Computed values

Compound; Symmetry; Case; Theory; Remark; Result; observed
MoPt₂; I4/mmm, No. 139; -; GAM; -; "mean Fermi velocity 1.956 10⁵ m/s; Drude plasma energy (mean over directions) 2.422 eV; Drude plasma energy (in the basal plane) 2.554 eV; Drude plasma energy (along c) 2.135 eV; resistivity times mean free path, ρλ (mean over directions) 26.15 10⁻¹⁶ Ω m²; resistivity times mean free path, ρλ (in the basal plane) 25.15 10⁻¹⁶ Ω m²"; -
AuPd; I41/amd; -; TM; doubtful; mean Fermi velocity 3.188 10⁵ m/s; -
Au₂PdIn; I-4m2, No. 119; -; r²SCAN+rVV10; doubtful; mean Fermi velocity 9.377 10⁵ m/s; -
SnAs; P6₃/mmc, No. 194; -; MS1; doubtful; mean Fermi velocity 9.910 10⁵ m/s; -
Pt₃Al; P-6m2, No. 187; with the lattice vectors of Au₃Al; LDA; doubtful; mean Fermi velocity 5.488 10⁵ m/s; -
WCu₂Ni; Pmmm, No. 47; -; r²SCAN; doubtful; mean Fermi velocity 3.633 10⁵ m/s; -
Ta₂MoGa; P4/mmm, No. 123; -; optB88-vdW; doubtful; mean Fermi velocity 3.702 10⁵ m/s; -
ScInSnAl; Pmmm; -; WC; doubtful; mean Fermi velocity 5.879 10⁵ m/s; -
bcc V; -; ε_[111] = +0.75%, uniaxial; LDA; -; "mean Fermi velocity 3.947 10⁵ m/s; Drude plasma energy (mean over directions) 8.285 eV; Drude plasma energy (in the basal plane) 8.278 eV; Drude plasma energy (along c) 8.299 eV; resistivity times mean free path, ρλ (mean over directions) 3.410 10⁻¹⁶ Ω m²; resistivity times mean free path, ρλ (in the basal plane) 3.422 10⁻¹⁶ Ω m²"; unstrained V (Im-3m): plasma energy 4.92 eV (from infrared Drude fit, optical), plasma energy 5.2 eV
Ba₂AuCu; P4/mmm, No. 123; -; r²SCAN; doubtful; mean Fermi velocity 4.183 10⁵ m/s; -
Ru₂CuAl; P4/mmm, No. 123; -; HSEsol; doubtful; mean Fermi velocity 5.144 10⁵ m/s; -
HgHf₂Ti; P4/mmm, No. 123; with the lattice vectors of MgHf₂Ti; r²SCAN+SOC; -; mean Fermi velocity 2.194 10⁵ m/s; -
AuInPd₂; P4/mmm, No. 123; -; HSE; doubtful; mean Fermi velocity 8.272 10⁵ m/s; -
MgScPdSn; F-43m, No. 216; -; AM05; doubtful; mean Fermi velocity 5.904 10⁵ m/s; -
BiTe₃; P4/mmm, No. 123; -; N12; -; mean Fermi velocity 11.29 10⁵ m/s; -
AgAuIn₂; Amm2, No. 38; with the lattice vectors of AgZnIn₂; r²SCAN; doubtful; mean Fermi velocity 11.81 10⁵ m/s; -
Mn₃Ru; Pm-3m, No. 221; -; LAK; doubtful; mean Fermi velocity 3.363 10⁵ m/s; -
V₂MoRh; Fm-3m, No. 225; -; HSE; doubtful; mean Fermi velocity 3.197 10⁵ m/s; -
ScRhNiCu; F-43m, No. 216; -; mBEEF; -; mean Fermi velocity 3.781 10⁵ m/s; -
Rh3Zn; P4/mmm; -; r²SCAN+SOC; doubtful; mean Fermi velocity 3.146 10⁵ m/s; -
ZnRh₂In; Fm-3m, No. 225; with the lattice vectors of LiRh₂In; HISS; doubtful; mean Fermi velocity 9.605 10⁵ m/s; -
PtAgCu; I4mm, No. 107; -; r²SCAN+SOC; doubtful; mean Fermi velocity 7.304 10⁵ m/s; -
Ta₂WTi; Fm-3m, No. 225; -; GGA-PBEsol; doubtful; mean Fermi velocity 4.721 10⁵ m/s; -
RhPdZn₂; P4/mmm, No. 123; -; WC; doubtful; mean Fermi velocity 7.547 10⁵ m/s; -
L12 TiPd3; Pm-3m; -0.75% biaxial strain in the (111) plane; r²SCAN; -; "mean Fermi velocity 2.298 10⁵ m/s; energy relative to the unstrained cell 2.102 meV/atom; mean in-plane stress, positive in tension -3.118 GPa"; -
Sc2NiZn; P4/mmm; -; LDA; doubtful; mean Fermi velocity 4.099 10⁵ m/s; -
TaPdGe; P-6m2, No. 187; -; LDA; doubtful; mean Fermi velocity 3.123 10⁵ m/s; -
Nb₂MoZn; P4/mmm, No. 123; ε_[110] = -0.75%, uniaxial; rSCAN; doubtful; mean Fermi velocity 4.180 10⁵ m/s; -
ScNb₂Zn; P4/mmm, No. 123; -; optB86b-vdW; doubtful; mean Fermi velocity 2.533 10⁵ m/s; -
In₂PtAg; P4/mmm, No. 123; -; optB88-vdW; doubtful; mean Fermi velocity 8.676 10⁵ m/s; -
CaSi₂; P6/mmm, No. 191; with the lattice vectors of BaSi₂; TM; doubtful; mean Fermi velocity 7.592 10⁵ m/s; -
Ca₂CuB; R3m, No. 160; -; HSE; doubtful; mean Fermi velocity 4.154 10⁵ m/s; -